Simulation summary

[BLYP] cubic potassium hexahydridosilicate (K2SiH6) (No. 225): volume = 14 Å³ per atom
[DFT-PBEsol] Ba2LaTaO6 (R-3), -1.5% biaxial strain in the (11-20) plane: volume = 16 Å³ per atom
[SevenNet-0 (machine-learned potential)] rhombohedral Au1 F6 Li3 (No. 146): volume = 11 Å³ per atom
[MS2] ScTlSe2O8 (P-3m1): volume = 17 Å³ per atom